DFT results

Q: What does DFT-r2SCAN give for a Zn atom (with a share of the trapped electrons; neighbours O at 1.92, 1.98 and 2.07 Å; nearest metal In at 2.62 Å; 4.04 Å from the defect) at interstitial H (charge -1; as a hydroxyl; nearest metals Zn at 2.4 Å, Zn at 2.4 Å, Zn at 2.6 Å, In at 2.9 Å and In at 3.0 Å) in non-crystalline In–Ga–Zn oxide with [In]:[Ga]:[Zn] = 2:1:2 (remark: not checked against measurements; a learned potential made the glass; it may ionize in a larger cell; metals trap two of the electrons, and in HSE06 such forms are almost never as stable as charge +1; includes a lasting rearrangement of the glass; without the cell's charged background, about 0.2 eV higher per unit of positive charge; with the core hole its sign may differ)?
A: The initial-state Zn 1s binding-energy shift (relative to its element's mean in the defect-free film) is 0.20 eV and the initial-state Zn 1s binding-energy shift (relative to the same atom without the defect) is 0.47 eV.

Q: What does DFT-r2SCAN give for a Zn atom (bonded to 3 O; to 4 O without the defect; 2.43 Å from the defect) at an O vacancy holding one H (charge -1; as H on metal; the missing O was bonded to 1 In, 1 Ga and 2 Zn; nearest metals Zn at 1.9 Å, Ga at 1.9 Å, Zn at 2.4 Å, In at 3.2 Å and Ga at 3.4 Å) in amorphous In-Ga-Zn oxide (In:Ga:Zn = 3:1:2) (remark: not checked against measurements; a learned potential made the glass; it may ionize in a larger cell; metals trap two of the electrons, and in HSE06 such forms are almost never as stable as charge +1; without the cell's charged background, about 0.2 eV higher per unit of positive charge; with the core hole its sign may differ)?
A: The initial-state Zn 1s binding-energy shift (relative to its element's mean in the defect-free film) is 0.82 eV and the initial-state Zn 1s binding-energy shift (relative to the same atom without the defect) is 0.67 eV.

Task: estimate the DFT-r2SCAN result for a Zn atom (bonded to 4 O; 3.48 Å from the defect) at an O vacancy (charge +2; the missing O was bonded to 1 In, 2 Ga and 1 Zn; nearest metals Zn at 2.3 Å, In at 2.6 Å, Ga at 2.8 Å, Ga at 2.9 Å and Ga at 3.1 Å) in non-crystalline In–Ga–Zn oxide with [In]:[Ga]:[Zn] = 1:3:6 (remark: not checked against measurements; a learned potential made the glass; without the cell's charged background, about 0.2 eV higher per unit of positive charge; with the core hole its sign may differ).
Answer: initial-state Zn 1s binding-energy shift (relative to its element's mean in the defect-free film) 0.02 eV and initial-state Zn 1s binding-energy shift (relative to the same atom without the defect) 0.22 eV

Task: estimate the DFT-r2SCAN result for a Zn atom (bonded to 4 O; 3.82 Å from the defect) at interstitial H (charge -1; as H on metal; nearest metals Zn at 1.9 Å, In at 1.9 Å, In at 2.1 Å, In at 3.2 Å and In at 3.3 Å) in non-crystalline In–Ga–Zn oxide with [In]:[Ga]:[Zn] = 2:2:1 (remark: not checked against measurements; a learned potential made the glass; usually not the lowest form at this charge; without the cell's charged background, about 0.2 eV higher per unit of positive charge; with the core hole its sign may differ).
Answer: initial-state Zn 1s binding-energy shift (relative to its element's mean in the defect-free film) -0.35 eV and initial-state Zn 1s binding-energy shift (relative to the same atom without the defect) 0.02 eV

Q: What does DFT-r2SCAN give for a Zn atom (bonded to 5 O; 2.72 Å from the defect) at interstitial H (charge -1; as H on metal; nearest metals Zn at 1.6 Å, Zn at 1.8 Å, Ga at 2.6 Å, Zn at 2.7 Å and In at 3.2 Å) in amorphous InGaZnO4 (remark: not checked against measurements; a learned potential made the glass; usually not the lowest form at this charge; without the cell's charged background, about 0.2 eV higher per unit of positive charge; with the core hole its sign may differ)?
A: The initial-state Zn 1s binding-energy shift (relative to its element's mean in the defect-free film) is -0.21 eV and the initial-state Zn 1s binding-energy shift (relative to the same atom without the defect) is -0.08 eV.

Task: estimate the DFT-r2SCAN result for a Zn atom (with a share of the trapped electrons; neighbours O at 1.97, 2.02 and 2.04 Å; nearest metal Zn at 2.51 Å; 1.67 Å from the defect) at an O vacancy (charge 0; the missing O was bonded to 2 In and 2 Zn; nearest metals Zn at 1.7 Å, Zn at 1.8 Å, In at 2.4 Å, In at 2.7 Å and Zn at 2.7 Å) in amorphous In-Ga-Zn oxide (In:Ga:Zn = 5:1:3) (remark: not checked against measurements; a learned potential made the glass; with the core hole its sign may differ).
Answer: initial-state Zn 1s binding-energy shift (relative to its element's mean in the defect-free film) 0.86 eV and initial-state Zn 1s binding-energy shift (relative to the same atom without the defect) 0.65 eV

Task: estimate the DFT-r2SCAN result for a Zn atom (bonded to 3 O; to 4 O without the defect; 2.14 Å from the defect) at an O vacancy (charge 0; the missing O was bonded to 2 In and 2 Zn; nearest metals In at 2.1 Å, Zn at 2.1 Å, Zn at 2.6 Å, In at 3.2 Å and In at 3.5 Å) in amorphous In-Ga-Zn oxide (In:Ga:Zn = 4:2:3) (remark: not checked against measurements; a learned potential made the glass; it may ionize in a larger cell; includes a lasting rearrangement of the glass; with the core hole its sign may differ).
Answer: initial-state Zn 1s binding-energy shift (relative to its element's mean in the defect-free film) 0.57 eV and initial-state Zn 1s binding-energy shift (relative to the same atom without the defect) 1.00 eV

Task: estimate the DFT-r2SCAN result for a Zn atom (bonded to 4 O; to 3 O without the defect; 3.18 Å from the defect) at an O vacancy (charge 0; the missing O was bonded to 2 Ga and 1 Zn; nearest metals Ga at 1.4 Å, Ga at 1.4 Å, Zn at 2.1 Å, In at 3.1 Å and Zn at 3.2 Å) in non-crystalline In–Ga–Zn oxide with [In]:[Ga]:[Zn] = 1:1:2 (remark: not checked against measurements; a learned potential made the glass; with the core hole its sign may differ).
Answer: initial-state Zn 1s binding-energy shift (relative to its element's mean in the defect-free film) 0.17 eV and initial-state Zn 1s binding-energy shift (relative to the same atom without the defect) -0.63 eV

Q: What does DFT-r2SCAN give for a Zn atom (bonded to 4 O; 3.88 Å from the defect) at an O vacancy holding two H (charge 0; as two H on metals; the missing O was bonded to 1 In, 1 Ga and 1 Zn; nearest metals Zn at 1.9 Å, Ga at 1.9 Å, In at 2.3 Å, Zn at 3.4 Å and Zn at 3.5 Å) in non-crystalline In–Ga–Zn oxide with [In]:[Ga]:[Zn] = 5:1:6 (remark: not checked against measurements; a learned potential made the glass; with the core hole its sign may differ)?
A: The initial-state Zn 1s binding-energy shift (relative to its element's mean in the defect-free film) is 0.46 eV and the initial-state Zn 1s binding-energy shift (relative to the same atom without the defect) is 0.06 eV.

Q: What does DFT-r2SCAN give for a Zn atom (with a share of the trapped electrons; neighbours O at 2.04, 2.07 and 2.11 Å; nearest metal Zn at 2.67 Å; 1.57 Å from the defect) at an O vacancy holding one H (charge -1; as H on metal; the missing O was bonded to 1 Ga and 2 Zn; nearest metals Zn at 1.6 Å, Zn at 1.7 Å, Zn at 2.1 Å, Zn at 2.2 Å and Zn at 3.3 Å) in non-crystalline In–Ga–Zn oxide with [In]:[Ga]:[Zn] = 1:1:4 (remark: not checked against measurements; a learned potential made the glass; it may ionize in a larger cell; metals trap two of the electrons, and in HSE06 such forms are almost never as stable as charge +1; includes a lasting rearrangement of the glass; without the cell's charged background, about 0.2 eV higher per unit of positive charge; with the core hole its sign may differ)?
A: The initial-state Zn 1s binding-energy shift (relative to its element's mean in the defect-free film) is 0.64 eV and the initial-state Zn 1s binding-energy shift (relative to the same atom without the defect) is 0.82 eV.

Q: What does DFT-r2SCAN give for a Zn atom (bonded to 4 O; 2.54 Å from the defect) at interstitial H (charge -1; as a hydroxyl; nearest metals Zn at 2.5 Å, Ga at 2.5 Å, Zn at 2.5 Å, In at 2.6 Å and In at 2.8 Å) in non-crystalline In–Ga–Zn oxide with [In]:[Ga]:[Zn] = 3:1:1 (remark: not checked against measurements; a learned potential made the glass; it may ionize in a larger cell; metals trap two of the electrons, and in HSE06 such forms are almost never as stable as charge +1; includes a lasting rearrangement of the glass; without the cell's charged background, about 0.2 eV higher per unit of positive charge; with the core hole its sign may differ)?
A: The initial-state Zn 1s binding-energy shift (relative to its element's mean in the defect-free film) is -0.19 eV and the initial-state Zn 1s binding-energy shift (relative to the same atom without the defect) is -0.07 eV.

Task: estimate the DFT-r2SCAN result for a Zn atom (bonded to 4 O; 3.50 Å from the defect) (the lower in shift of 2 such) at an O vacancy holding one H (charge -1; as H on metal; the missing O was bonded to 3 Ga; nearest metals Ga at 1.4 Å, In at 2.1 Å, Zn at 2.4 Å, Ga at 3.3 Å and Ga at 3.4 Å) in non-crystalline In–Ga–Zn oxide with [In]:[Ga]:[Zn] = 1:3:2 (remark: not checked against measurements; a learned potential made the glass; metals trap two of the electrons, and in HSE06 such forms are almost never as stable as charge +1; without the cell's charged background, about 0.2 eV higher per unit of positive charge; with the core hole its sign may differ).
Answer: initial-state Zn 1s binding-energy shift (relative to its element's mean in the defect-free film) -0.29 eV and initial-state Zn 1s binding-energy shift (relative to the same atom without the defect) -0.04 eV